compound  symmetry  theory  result  lab value
hexagonal AlTc3  P63/mmc, no. 194  DFT (r2SCAN)  calculated density 9.33 g/cm3; energy relative to competing phases 240 meV per atom; cohesive energy (E_coh) 5.70 eV atom⁻¹; electronic density of states at the Fermi level N(EF) 1.05 per eV per atom  -
wulfenite (MoO4Pb)  -  r2SCAN+rVV10  calculated density 6.92 g/cm3; energy relative to competing phases -95 meV per atom; cohesive energy (E_coh) 5.42 eV atom⁻¹  density 6.95 g/cm³ (tetragonal 4/m, single crystal)